We ran RPBE-D3//r2SCAN+rVV10 on Sc(MeCp)3 adsorbed on hydroxylated α-Al2O3(0001), with 15.3 bridging OH per nm² (coverage 0.73 per nm², intact) (remark: not checked against measurements; partly dissociated, with a bond stretched by over 18%) and found that its adsorption energy (negative if bound) is -1.07 eV.

When cyclo[C(CH2CH3)(SiCl3)CHCHCHCH] adsorbed on Ni/Si-terminated NiSi(010) (axes b < a < c) is calculated with RPBE//rev-vdW-DF2 (remark: the same calculation in rev-vdW-DF2 missed its lab check), the adsorption energy E_ads (negative = bound) is -0.43 eV and the ΔE_form (ref. CH4(g), SiH4(g), HCl(g), H2(g)) is 5.77 eV.

When SF4 adsorbed on α-cristobalite SiO2(101) with 2.4 OSiMe3 and 2.4 OH per nm² (coverage 0.61 per nm², intact) is calculated with rev-vdW-DF2//r2SCAN+rVV10 (remark: not checked against measurements; distant slab atoms move, so it may depend on the cell's size; one of several forms of this termination; at best metastable, as a reacted form is lower in r2SCAN+rVV10), the adsorption energy (negative if bound) is -0.39 eV.

We ran rev-vdW-DF2 on N2H4 adsorbed on NH-precovered Rh(211) with 9.4 NH per nm² (1.07 nm² cell) (remark: this method missed its lab check on clean surfaces) and found that its adsorption energy E_ads (negative = bound) is -0.72 eV and its change in adsorbate binding energy from the clean surface (positive = weakened, negative = strengthened) is 1.06 eV.

When Si2H6 adsorbed on H-terminated Si(111), with one H on each top Si atom (coverage 0.87 per nm², intact) is calculated with ωB97M-V//r2SCAN+rVV10 (remark: not checked against measurements), the adsorption energy (negative if bound) is -0.27 eV.

We ran ωB97M-V//r2SCAN+rVV10 on AlN(10-10) with one OH on each top Al and one H on each top N, with adsorbed H2S (coverage 1.08 per nm², intact) (remark: not checked against measurements; the surface is metastable, as it has a lower form) and found that its adsorption energy (negative if bound) is -0.33 eV.

We ran vdW-DF2 on tBuNH2 adsorbed on Ir(111), with a quarter layer of O in fcc hollows (2×2) (coverage 0.98 per nm², intact) (remark: not checked against measurements) and found that its adsorption energy (negative if bound) is -1.25 eV.

When NF3 adsorbed on Si0.5Ge0.5(100)-(2×1), with one Cl on each dimer atom (coverage 0.82 per nm², intact) is calculated with HSE06-D3//r2SCAN+rVV10 (remark: not checked against measurements; one random arrangement of the alloy; at best metastable, as a reacted form is lower in r2SCAN+rVV10), the adsorption energy (negative if bound) is -0.11 eV.